Task: estimate the DFT-r2SCAN result for příbramite (copper antimony diselenide) (#62) ((001)-plane biaxial strain: +1.5%).
Answer: cell length a 6.488 angstrom, unit cell dimension b 4.053 angstrom, c 14.84 angstrom, crystal density 5.841 g/cc, mean nearest-neighbour distance 2.462 angstrom and shortest bond length from Cu to its first coordination sphere 2.409 angstrom